Computed values

crystal; symmetry; system; functional; remark; result; expt.
orthorhombic RbNa5S6; Amm2, orthorhombic; -; PET-OMat-S+D3(BJ) (machine-learned potential); -; cell volume per atom 23.6 Å^3/atom; -
orthorhombic TiMoSi2; Pmm2, orthorhombic; -; SCAN; -; cell volume per atom 14.4 Å^3/atom; -
rhombohedral Fe6AuSn4; R-3m, rhombohedral; -; PET-OMat-S (machine-learned potential); -; "elastic stiffness c11 104.1 GPa; elastic stiffness c12 62.79 GPa; elastic stiffness c13 62.19 GPa; elastic stiffness c33 154.3 GPa; elastic stiffness c44 1.97 GPa"; -
hexagonal KMo3S3; P6_3/m, hexagonal; (0001) in-plane biaxial strain of -0.5%; DFT (PBEsol); -; "cell parameter a 8.684 Å; c-axis lattice parameter 4.397 Å; ρ 4.893 g/cm^3; average nearest-neighbour interatomic distance 2.585 Å; shortest S–neighbor distance in the first coordination shell 2.458 Å; largest S–ligand distance in the first coordination shell 2.563 Å"; unstrained KMo3S3 (P63/m): a = 8.76, c = 4.42 Å
monoclinic RuO4; C2/c, monoclinic; -; r²SCAN+D3(BJ); doubtful; average nearest-neighbour interatomic distance 1.688 Å; -
monoclinic In2YAl3N6; Cm, monoclinic; -; DFT (PBEsol); -; calculated smallest valence-to-conduction band gap at the same k-point 1.580 eV; -
tetragonal Co3NiSi8; I4/mmm, tetragonal; (001) in-plane biaxial strain of +0.75%; SevenNet-l3i5 (machine-learned potential); -; cell volume per atom 12.9 Å^3/atom; -
InGaAl2Sb4; P-42m; -; MACE-MPA-0+D3(BJ) (machine-learned potential); -; elastic stiffness c44 32.00 GPa; -
monoclinic HfPtTe4; P2/m, monoclinic; -; DFT (LDA); -; cell volume per atom 26.7 Å^3/atom; -
Cu3Cd; Pmmm; -; DFT (PBEsol); -; cell volume per atom 13.4 Å^3/atom; -
Zr2P2ClBr; -; sheet, biaxial in-plane strain ε = +2%; DFT (r2SCAN); doubtful; ionization energy 4.52 eV; -
alpha-AlH3; -; under an applied pressure of 3 GPa; DFT (PBE); -; volume change -8.447 %; -
monoclinic Y2HfGeO7; Cm, monoclinic; -; DFT (PBE); -; cell volume per atom 15.4 Å^3/atom; -
Hf2TiSiO8; Cmm2; +2% biaxial strain in the (100) plane; PET-OMat-S (machine-learned potential); -; "energy difference ΔE with respect to the unstrained lattice 14.73 meV atom⁻¹; direction-averaged in-plane stress σip (positive for tension) 10.13 GPa"; -
rhombohedral PbNb2O6; R3, rhombohedral; (0001) in-plane biaxial strain of +0.5%; DFT (PBE); -; calculated Eg 2.64 eV; -
orthorhombic TiW; Cmmm, orthorhombic; (001) in-plane biaxial strain of +2%; EAM (force field); -; "energy difference ΔE with respect to the unstrained lattice 15.30 meV atom⁻¹; direction-averaged in-plane stress σip (positive for tension) 7.101 GPa"; -